DFT results

DFT-HSE06 gives the (Si_Hf + Y_Hf) complex in monoclinic HfO2 (No. 14) (charge 0, spin 1/2, about C1 symmetry, nucleus: O with 1 Si at 1.74 Å, 1 Hf at 2.24 Å and 1 Y at 2.77 Å, 2.13 Å from the atom with the most spin) (remark: a lower, rearranged state exists) a principal ¹⁷O hyperfine value (smallest in size) of 6.91 MHz, a principal ¹⁷O hyperfine value (middle in size) of 7.31 MHz, a principal ¹⁷O hyperfine value (largest in size) of -220 MHz and a core-polarization part of the isotropic ¹⁷O hyperfine coupling of 64.7 MHz.

DFT-HSE06 predicts that Ca on Zr's site next to Si on Zr's site in monoclinic ZrO2 (P21/c) (charge -1, spin 1/2, about C1 symmetry, nucleus: O with 1 Si at 1.69 Å, 1 Zr at 2.16 Å and 1 Ca at 2.61 Å, 2.13 Å from the atom with the most spin) (remark: this charge is never the stable one) has a principal ¹⁷O hyperfine value (smallest in size) of -20.1 MHz, a principal ¹⁷O hyperfine value (middle in size) of -20.9 MHz, a principal ¹⁷O hyperfine value (largest in size) of -178 MHz and a core-polarization part of the isotropic ¹⁷O hyperfine coupling of 44.5 MHz.

DFT-HSE06 predicts that Zr on Al's site next to Zr on Al's site in alpha-Al2O3 (R-3c) (charge +1, spin 1/2, about D3 symmetry, nucleus: O with 2 Al at 1.86 Å and 2 Zr at 2.16 Å, 2.16 Å from the atom with the most spin, mean of 3 alike) has a principal ¹⁷O hyperfine value (smallest in size) of -1.40 MHz, a principal ¹⁷O hyperfine value (middle in size) of -2.00 MHz, a principal ¹⁷O hyperfine value (largest in size) of -17.3 MHz and a core-polarization part of the isotropic ¹⁷O hyperfine coupling of 2.85 MHz.